DFT results

formula  symmetry  case  functional  remark  result
Ti2AlC  P63/mmc  Ni atom occupying a Ti lattice site  optB86b-vdW on r2SCAN geometries  not checked against measurements  solution energy of Ni relative to bulk Ni and bulk Ti 2.45 eV
TaC  Fm-3m  Cd atom occupying a C lattice site, chemical-potential range limited by precipitation of the pure elements or by vacancies forming spontaneously, without other compounds as competing phases  PBEsol on r2SCAN geometries  not checked against measurements  Cd impurity formation energy in the Ta-rich limit, referenced to bulk Cd 6.77 eV; Cd impurity formation energy in the C-rich limit, referenced to bulk Cd 7.20 eV
TiSi  Pnma  Co atom occupying a Si lattice site  RPBE on r2SCAN geometries  not checked against measurements  solution energy of Co relative to bulk Co and bulk Si 1.03 eV
In_i in amorphous WO3  -  charge state q = +3, electron chemical potential at midgap, average over the cells' most stable sites  r²SCAN  not checked against measurements; a learned potential made the glass; the glass settled further in some cells  dissolution energy relative to bulk In -5.20 eV; solution energy relative to an isolated In atom -7.60 eV
CoSi2  Fm-3m  Ir atom occupying a Co lattice site  PBEsol on r2SCAN geometries  not checked against measurements  solution energy of Ir relative to bulk Ir and bulk Co 0.28 eV
ZrSi2  Cmcm  Ir atom occupying a Zr lattice site  optB86b-vdW on r2SCAN geometries  not checked against measurements  solution energy of Ir relative to bulk Ir and bulk Zr 2.56 eV
W_i in amorphous Al3O3N  -  charge state q = +4, electron chemical potential at midgap, average over the cells' most stable sites  HSE06 on r2SCAN geometries  not checked against measurements; a learned potential made the glass  solution energy relative to an isolated W atom -3.84 eV
Ni3Si  Pm-3m  Nb atom occupying a Si lattice site  optB86b-vdW on r2SCAN geometries  not checked against measurements  solution energy of Nb relative to bulk Nb and bulk Si 0.90 eV
TaN  P-62m  V on Ta's site, the lowest of the inequivalent sites, rich limits set by the pure elements or spontaneous vacancies, ignoring other compounds  RPBE on r2SCAN geometries  not checked against measurements; may not be converged with the cell's size  V impurity formation energy in the Ta-rich limit, referenced to bulk V 0.34 eV; V impurity formation energy in the N-rich limit, referenced to bulk V -1.62 eV
Ni2Si  Pnma  Ir atom occupying a Si lattice site  optB86b-vdW on r2SCAN geometries  not checked against measurements  solution energy of Ir relative to bulk Ir and bulk Si 2.52 eV
an extra Ir atom in amorphous Ga2O3  -  charge 0, mean over cells' lowest sites  r²SCAN  not checked against measurements; a learned potential made the glass; charge or spin leaves the guest in some cells  dissolution energy relative to bulk Ir 2.97 eV; solution energy relative to an isolated Ir atom -4.14 eV
MoSi2  I4/mmm  Cl in an interstitial position, minimum-energy configuration, Cl uptake from Cl2 gas  RPBE on rescaled r2SCAN geometries  not checked against measurements  solution energy E_sol excluding zero-point energy 8.00 eV; zero-point-corrected dissolution energy (zero-point term from r²SCAN) 8.05 eV
Ni2Al3  P-3m1  F in an interstitial position, stablest site, F surrounded by 2 Al atoms, host Ni shifted off lattice sites, F extracted from HF with H2 evolved  PBEsol on rescaled r2SCAN geometries  not checked against measurements  solution energy E_sol excluding zero-point energy 0.41 eV; zero-point-corrected dissolution energy (zero-point term from r²SCAN) 0.35 eV
Ti2AlN  P63/mmc  Ge in an interstitial position  PBEsol on r2SCAN geometries  not checked against measurements  dissolution energy of Ge, referenced to bulk Ge 1.71 eV
Mo_i in amorphous Al2SiO5  -  total cell charge 0, mean over cells of the lowest-energy site  DD-PBE0 on r2SCAN geometries  not checked against measurements; a learned potential made the glass; this method may prefer other sites  solution energy relative to an isolated Mo atom -1.52 eV
Nb4N3  I4/mmm  Au atom occupying a Nb lattice site, lowest-energy inequivalent site  RPBE on r2SCAN geometries  not checked against measurements  solution energy of Au relative to bulk Au and bulk Nb 3.47 eV
W  Pm-3n  substitutional Re, lowest-energy inequivalent site  optB86b-vdW on r2SCAN geometries  not checked against measurements  dissolution energy of Re, referenced to bulk Re -0.23 eV
Zr  P63/mmc  F in an interstitial position, lowest-energy site, F coordinated by 6 Zr, relative to gas-phase F2  RPBE on rescaled r2SCAN geometries  not checked against measurements  solution energy E_sol excluding zero-point energy -3.30 eV; zero-point-corrected dissolution energy (zero-point term from r²SCAN) -3.28 eV
Hf  P63/mmc  substitutional Be  PBEsol on r2SCAN geometries  not checked against measurements  dissolution energy of Be, referenced to bulk Be 0.85 eV
MoP  P-6m2  Sc atom occupying a Mo lattice site, chemical-potential range limited by precipitation of the pure elements or by vacancies forming spontaneously, without other compounds as competing phases  PBEsol on r2SCAN geometries  not checked against measurements  Sc impurity formation energy in the Mo-rich limit, referenced to bulk Sc -0.53 eV; Sc impurity formation energy in the P-rich limit, referenced to bulk Sc -2.06 eV
Ta4N5  I4/m  B bound to the N vacancy, most stable of the inequivalent N sites, B next to 5 Ta, N vacancy formation counted, B source B2H6 → H2, removed N referenced to pure N  PBEsol on rescaled r2SCAN geometries  not checked against measurements  solution energy E_sol excluding zero-point energy 2.61 eV; zero-point-corrected dissolution energy (zero-point term from r²SCAN) 2.31 eV
RhSi  Pnma  interstitial Sb  RPBE on r2SCAN geometries  not checked against measurements; it pushes an atom of Si off its site  dissolution energy of Sb, referenced to bulk Sb 3.46 eV
ZrB2  P6/mmm  In in an interstitial position  r²SCAN  not checked against measurements; may not be converged with the cell's size; it pushes an atom of B off its site  dissolution energy of In, referenced to bulk In 11.42 eV
an extra Ni atom in amorphous SiO2 of low density  -  charge -1, Fermi level at mid-gap, mean over cells' lowest sites  DD-PBE0 on r2SCAN geometries  not checked against measurements; the glass is a bond-switching model  solution energy relative to an isolated Ni atom 2.93 eV
Co_i in amorphous HfAl2O5  -  charge state q = +1, electron chemical potential at midgap, average over the cells' most stable sites  DD-PBE0 on r2SCAN geometries  not checked against measurements; a learned potential made the glass  solution energy relative to an isolated Co atom -3.02 eV
Ta  Im-3m  B bound to a monovacancy, B neighboring 9 Ta, incl. vacancy formation, μ_B from B2H6 with H2 as product  RPBE on rescaled r2SCAN geometries  not checked against measurements  solution energy E_sol excluding zero-point energy 1.97 eV; zero-point-corrected dissolution energy (zero-point term from r²SCAN) 1.58 eV
K_i in amorphous HfSiO4  -  charge state q = +1, electron chemical potential at midgap, average over the cells' most stable sites  HSE06 on r2SCAN geometries  not checked against measurements; a learned potential made the glass; the glass settled further in some cells  solution energy relative to an isolated K atom -3.85 eV
an extra Au atom in organosilicate glass (SiCOH) with CH2 as a quarter of its bridges  -  charge +3, Fermi level at mid-gap, mean over cells' lowest sites  PBEsol on r2SCAN geometries  not checked against measurements; the glass is a bond-switching model  dissolution energy relative to bulk Au 9.54 eV; solution energy relative to an isolated Au atom 5.80 eV
W2C  P-31m  Ge atom occupying a C lattice site, lowest-energy inequivalent site, rich limits bounded by the elemental phases or spontaneous vacancy formation, competing compounds not considered  r²SCAN  not checked against measurements  Ge impurity formation energy in the W-rich limit, referenced to bulk Ge 4.58 eV; Ge impurity formation energy in the C-rich limit, referenced to bulk Ge 4.66 eV
Mg_i in amorphous TiB2  -  relaxation started from the biggest holes in the network, averaged over sites  r²SCAN  not checked against measurements; a learned potential made the glass; the glass settled further at some sites; an estimate, as the glass settled further at some sites  dissolution energy relative to bulk Mg 0.30 eV
a-GeSe  -  one H2 molecule, most stable site in a single supercell, center 3.35 Å from the nearest unperturbed host atom, shortest guest–host distance d(H–Se) = 3.09 Å  PBE0-D3(BJ) on r2SCAN+rVV10 geometries  not checked against measurements; a learned potential made the glass  solution energy (relative to the free gas, negative if bound) -0.14 eV
a-Y2Si2O7  -  one He atom, most stable site in a single supercell, center 2.51 Å from the nearest unperturbed host atom, shortest guest–host distance d(He–O) = 2.54 Å  r2SCAN+rVV10  not checked against measurements; a learned potential made the glass  solution energy (relative to the free gas, negative if bound) 0.03 eV; zero-point energy (ZPE) contribution to the energy of solution 0.05 eV